Simulation summary

According to PET-OMAD-S (machine-learned potential), AlZnRhIr (space group No. 216) has a bulk modulus B of 209 GPa.

According to r2SCAN, the (10-10) surface of IrNaRb2Br6 (space group No. 164) (t_film = 6.4 Å) has a CBM depth below vacuum of 2.96 eV.

According to PBEsol+DMFT, WTiO3 (space group No. 12) has a maximum dynamically screened moment of a d shell in the paramagnetic state of 0.339 μB, a largest instantaneous d-shell magnetic moment of 1.347 μB and a ratio of the quasiparticle effective mass to the band mass of 1.393.

According to HSE06, the (100) surface of Sn2Rh2Sr (space group No. 139) (t_film = 8.8 Å) has a N(E) within ~0.2 eV of EF of 0.374 states/eV per atom.

At the HSE06 level, the (001) surface of InMgCa3 (space group No. 63) (t_film = 5.4 Å) shows a theoretical band gap Eg of 0.00 eV.

At the r2SCAN level, a neutral Zn-on-Cd antisite (site 3 of 3) in Cd3Zn3S4Te2 (space group Cm) (36-atom cell) shows a mean radial displacement of the defect's first coordination shell (positive outward) of -0.163 Å and a largest displacement of a host atom of 0.179 Å.

According to r2SCAN+rVV10, Pb_Na in Na2RbCsS2 (space group No. 99) (1 of 8 replaced) has a total spin magnetic moment of the cell of 1 μB and a highest spin moment of any atom of 0.249 μB.

At the HSE06 level, Sc8Cu8PO15 (space group P3m1) shows a theoretical max. energy gap near EF of 2.205 eV and a highest spin moment of any atom of 0.286 μB.